At the LDA level, tetragonal NbPtAl2 (space group P4/mmm) (+1.5% uniaxial deformation along [001]) shows an electronic DOS in a window of about ±0.2 eV centered on the Fermi energy of 0.451 states/eV per atom and a Fermi velocity averaged over the Fermi surface of 4.342 10⁵ m/s. According to rVV10, 2H-NbSe2 (space group P63/mmc) (+1.5% (0001) biaxial strain) has an electronic DOS in a window of about ±0.2 eV centered on the Fermi energy of 1.051 states/eV per atom, an energy relative to the unstrained structure of 5.508 meV atom⁻¹ and an average in-plane stress (σxx + σyy)/2 (tensile > 0) of 2.420 GPa. According to HISS+SOC, tetragonal Ti3NbIn2 (space group P4/mmm) (pressure: 10 GPa) has an electronic DOS in a window of about ±0.2 eV centered on the Fermi energy of 0.347 states/eV per atom. At the mBEEF level, tetragonal VPd2Zn (space group P4/mmm) (using the VPd2Au cell parameters) shows an electronic DOS in a window of about ±0.2 eV centered on the Fermi energy of 0.595 states/eV per atom and a Fermi velocity averaged over the Fermi surface of 4.377 10⁵ m/s. According to PBEsol, tetragonal TiMoSb (space group I4mm) has an electronic DOS in a window of about ±0.2 eV centered on the Fermi energy of 0.890 states/eV per atom, a Fermi velocity averaged over the Fermi surface of 3.565 10⁵ m/s, a Hill shear modulus of 75.68 GPa, a Young's modulus (Voigt–Reuss–Hill average) of 197.4 GPa, a C11 of 250.6 GPa and a C12 of 120.4 GPa. According to M06-SX, Mg6SiAl (space group P4/mmm) (remark: doubtful: the k-mesh, or the interpolation on it, may be too coarse) has an electronic DOS in a window of about ±0.2 eV centered on the Fermi energy of 0.323 states/eV per atom. According to PBEsol+SOC, orthorhombic IrPt3 (space group Cmmm) has an electronic DOS in a window of about ±0.2 eV centered on the Fermi energy of 1.523 states/eV per atom and a Fermi velocity averaged over the Fermi surface of 3.169 10⁵ m/s. According to r2SCAN, triclinic Ta8MnMo (space group P-1) (pressure: 7.5 GPa) has an electronic DOS in a window of about ±0.2 eV centered on the Fermi energy of 0.851 states/eV per atom. At the SOGGA level, infinite-layer CaCuO2 (ε_biax = +3% in the (100) plane, all other strains zero) shows an electronic DOS in a window of about ±0.2 eV centered on the Fermi energy of 0.183 states/eV per atom, a Fermi velocity averaged over the Fermi surface of 6.542 10⁵ m/s, an energy relative to the unstrained structure of 16.26 meV atom⁻¹ and an average in-plane stress (σxx + σyy)/2 (tensile > 0) of 7.423 GPa. According to r2SCAN, cubic Ta6PtSn (space group Pm-3) (remark: doubtful: the average over energy may be far from the value at the Fermi level itself, and can even change the other way) has an electronic DOS in a window of about ±0.2 eV centered on the Fermi energy of 1.306 states/eV per atom. At the SCAN+rVV10 level, tetragonal CaRhGeSi2 (space group I4mm) (using the SrRhGeSi2 cell parameters) shows an electronic DOS in a window of about ±0.2 eV centered on the Fermi energy of 0.352 states/eV per atom. According to PBEsol, tetragonal ScZrV2P2 (space group I4mm) has an electronic DOS in a window of about ±0.2 eV centered on the Fermi energy of 0.400 states/eV per atom. According to LDA (VWN), CaAuAgIn (space group F-43m) has an electronic DOS in a window of about ±0.2 eV centered on the Fermi energy of 0.409 states/eV per atom and a Fermi velocity averaged over the Fermi surface of 8.719 10⁵ m/s. At the HSE06 level, trigonal Fe5In (space group P-3m1) shows an electronic DOS in a window of about ±0.2 eV centered on the Fermi energy of 0.467 states/eV per atom, a spin polarization P close to the Fermi level of -49.22 % and a max. atomic spin moment ms of 3.132 μB. According to r2SCAN+SOC, YLu3Sb2Te2 (space group Cm) has an electronic DOS in a window of about ±0.2 eV centered on the Fermi energy of 0.401 states/eV per atom. At the r2SCAN level, cubic Ti3Sn (space group Pm-3n) shows an electronic DOS in a window of about ±0.2 eV centered on the Fermi energy of 1.594 states/eV per atom, a Hill shear modulus of 36.36 GPa, a Young's modulus (Voigt–Reuss–Hill average) of 99.20 GPa, a C11 of 213.8 GPa, a C12 of 75.82 GPa and a C44 of 22.98 GPa. At the HSE06 level, cubic Ru3Al (space group Fm-3m) (using the Fe3Al cell parameters) shows an electronic DOS in a window of about ±0.2 eV centered on the Fermi energy of 0.861 states/eV per atom and a Fermi velocity averaged over the Fermi surface of 2.247 10⁵ m/s. According to HSE06, hexagonal Ti4SnPN2 (space group P-6m2) has an electronic DOS in a window of about ±0.2 eV centered on the Fermi energy of 0.423 states/eV per atom. According to AM05, orthorhombic Lu2InGe (space group Amm2) has an electronic DOS in a window of about ±0.2 eV centered on the Fermi energy of 0.567 states/eV per atom and a Fermi velocity averaged over the Fermi surface of 4.335 10⁵ m/s. At the revTPSS level, tetragonal TaAu3Al2 (space group P4/mmm) shows an electronic DOS in a window of about ±0.2 eV centered on the Fermi energy of 0.322 states/eV per atom. At the HSE06 level, tetragonal LuRhAu2 (space group P4/mmm) (using the ScRhAu2 cell parameters) shows an electronic DOS in a window of about ±0.2 eV centered on the Fermi energy of 0.130 states/eV per atom. According to r2SCAN, tetragonal AgCu2SbTe4 (space group I-42m) has an electronic DOS in a window of about ±0.2 eV centered on the Fermi energy of 0.167 states/eV per atom. According to LDA, AlB2-type ZrB2 (space group P6/mmm) (+1% (10-10) biaxial strain) has an electronic DOS in a window of about ±0.2 eV centered on the Fermi energy of 0.101 states/eV per atom, an energy relative to the unstrained structure of 3.980 meV atom⁻¹ and an average in-plane stress (σxx + σyy)/2 (tensile > 0) of 6.319 GPa. According to WC, orthorhombic CaScNi2Al4 (space group Amm2) has an electronic DOS in a window of about ±0.2 eV centered on the Fermi energy of 0.521 states/eV per atom.